First-principles data

La2Pd6Al (R-3m); HSE06; D(E) averaged from about 0.2 eV below to about 0.2 eV above EF 0.254 states/eV per atom
TaNbIn (No. 107); mBEEF; D(E) averaged from about 0.4 eV below to about 0.4 eV above EF 0.780 states/eV per atom